DFT results

interstitial C at the (8 -9 1 12)/(3 2 -5 -18) asymmetric grain boundary (64°) of hcp Ru, site at rank 89 of 106 in descending stability according to a machine-learned interatomic potential, solute atoms per area 0.8 nm⁻² by PBEsol + Landauer transport (remark: the same calculation in r2SCAN missed its lab check on pure metals' clean boundaries) → specific resistance added to the clean boundary's 0.061 fΩ m², specific resistance 0.753 fΩ m², mean electron reflection probability (incident from the (8 -9 1 12) grain) 55.5 %, mean electron reflection probability (incident from the (3 2 -5 -18) grain) 57.3 %, Landauer conductance per area 0.7490 ×10¹⁵ S/m²
Sc at the symmetric Σ11 (113)[1-10] tilt GB in face-centered cubic Cu, substitutional at Cu site, 3.14 solute atoms/nm² by r2SCAN + Landauer transport (remark: this method missed its lab check on pure metals' clean boundaries; may not be converged) → specific resistance added to the clean boundary's 0.322 fΩ m², specific resistance 0.387 fΩ m², mean electron reflection probability 30.5 %, Landauer conductance per area 0.7882 ×10¹⁵ S/m²
boron impurity in the Σ = 5 (001) twist grain boundary of bcc molybdenum, interstitial segregant, 2.01 atoms/nm² of boundary by PBEsol + Landauer transport (remark: the same calculation in r2SCAN missed its lab check on pure metals' clean boundaries; may not be converged) → specific resistance added to the clean boundary's 0.16 fΩ m², specific resistance 1.23 fΩ m², mean electron reflection probability 61.1 %, Landauer conductance per area 0.4957 ×10¹⁵ S/m²